According to r²SCAN+rVV10, the reaction GeCl4(g) + H* → GeCl3* + HCl(g) (exchange with a surface group; the two bonds swap partners) at a surface Ge atom next to Si on (001)-oriented silicon with a chemisorbed hydrogen adlayer (2×1 reconstruction) (2.36 nm² cell) has a ZPE(adsorbed pre-reaction complex) − ZPE(separated reactants) of 0.02 eV and a change in zero-point energy from isolated reactants to isolated products of -0.04 eV.
At the rev-vdW-DF2 level, the reaction Rh(CH2CHCHCH2)(Cp)* + H* → Rh(CH2CHCHCH2)* + CpH* on Rh(111) precovered with 12.7 H per nm² (1.57 nm² cell) (remark: the barrier may be too low, as DFT didn't follow the whole path) shows a Rh–C distance in the transition state, breaking bond of 2.40 Å, a C–H distance in the transition state, forming bond of 1.60 Å, an imaginary frequency of the transition state (magnitude, rigid slab) of 567 1/cm, a net Bader charge of the adsorbate at the transition state of 0.18 e and a ZPE difference between transition state and initial state of -0.02 eV.
According to G0W0@r²SCAN + r²SCAN relaxation energies, interstitial Pt in cubic La2O3 [Ia-3] (remark: a lower state may be missing; spin-orbit coupling matters here, and is left out; less sure for a partly filled d or f shell; r2SCAN misplaces the host's 4f levels; the host's gap may be too narrow; not converged with the cell's size; not checked against measurements) has a (2+/0) charge transition level above the VBM of 2.18 eV.
At the HSE level, Te on the O site in c-indium oxide (net spin 0 μB at charge +2 and 1 μB at charge +1) (remark: one charge is never the lowest (negative U); the host also self-traps holes; from an extrapolated curve; such barriers missed their lab check, and real ones can be far lower) shows a non-radiative hole-capture barrier by Marcus theory, starting from charge state +1 of 0.31 eV.
At the r²SCAN+rVV10//rev-vdW-DF2 level, SiF4 on Si-terminated NbSi2(10-12) with 5.2 Cl atoms per nm² preadsorbed (1.53 nm² cell) (remark: the same calculation in rev-vdW-DF2 missed its lab check on clean surfaces) shows an Ead (negative = bound) of -0.31 eV and an adsorption energy penalty vs. the clean surface (positive = weaker binding) of -0.04 eV.
According to r²SCAN, NiAl (CsCl prototype), Σ3 (111)[1-10] symmetric tilt grain boundary, Ta on Ni site (substituting for Ni 2.6 Å from the boundary plane, one solute atom per 0.57 nm²) (remark: not checked against measurements) has a bulk-to-segregation-site energy difference for the solute, substitutional in bulk NiAl as reference (negative = exothermic segregation) of -0.72 eV.
According to GGA-PBEsol, polar orthorhombic (Pca21) ZrO2 ((011) film at +3% biaxial strain, uniform polarization reversal with oxygen crossing the cation planes, through Pbcm) (remark: the same calculation in r2SCAN+rVV10 missed its lab check; real films switch at far lower fields) has an ideal coercive field from the steepest point of the switching energy profile, forward of 13.0 MV/cm and a backward intrinsic coercive field (maximum-slope estimate from the switching path) of 13.1 MV/cm.
According to r²SCAN ΔSCF on r²SCAN+rVV10 geometries, a surface Al atom (bonded to 3 O, and to C of the adsorbate; 0.1 Å below the adsorbate-free surface's top heavy atom) beside intact adsorbed AlMe3 on bare a-Al2O3 (coverage 0.90 per nm²) (remark: its lab check passed, but had no case like this; one small patch, and a learned potential made the glass; its calibration, in a metal, may not carry over; at best metastable, as a reacted form is lower) has an Al 2p3/2 core ionization energy (relative to the vacuum level of the surface with no adsorbate, calibrated using one experimental peak) of 79.52 eV.